{"formula": "Cu3W2Re2O12", "sg": "C2/m, monoclinic", "xc": "r²SCAN", "computed band-gap energy [eV]": 0.00}
{"formula": "Sn3BrCl5", "sg": "Amm2, orthorhombic", "xc": "HSE06", "computed band-gap energy [eV]": 3.40}